| Compound | Space group | System | Functional | Ionisation energy [eV] |
|---|---|---|---|---|
| rhombohedral Al1 Ga1 O3 (11$\bar{2}$0) surface | R3m | d$_{slab}$ = 10.8 Å | GGA-PBEsol | 6.82 |